SnGeSiSe₆ (space group P2, no. 3)
functional: GGA-PBEsol
distance from germanium to the closest atom in its first coordination shell: 2.377 Å
distance from germanium to the furthest atom in its first coordination sphere: 2.416 Å